crystal & symmetry & case & method & average outward displacement of the defect's nearest neighbors [Å] & maximum host-atom displacement [Å] \\
\hline
ordered PbS$_{0.25}$Se$_{0.25}$Te$_{0.5}$ & P$\bar{1}$ & neutral $\mathrm{S_{Se}}$, 32-atom cell & GGA-PBE & -0.062 & 0.069 \\
Al$_2$GaN$_3$ & Cmc2$_1$ & neutral $\mathrm{V_{N}}$ (next to 4 Al), 24-atom cell & GGA-PBE & -0.018 & 0.046 \\